Calculations on Ba/Hf-doped La2O3 glass (18 cation % Ba and 6 cation % Hf) with r2SCAN+rVV10 (remark: a learned potential made the glass) yield a phonon heat capacity C_v(500 K) in the harmonic approximation of 0.351 kJ/(kg K) and a phonon heat capacity C_v(600 K) in the harmonic approximation of 0.357 kJ/(kg K).
Calculations on Si0.288C0.315N0.397:H glass (27 at.% H, ρ = 2.923 g/cm³) with DFT (r2SCAN) (remark: a learned potential made the glass) yield a DC dielectric constant of 7.944.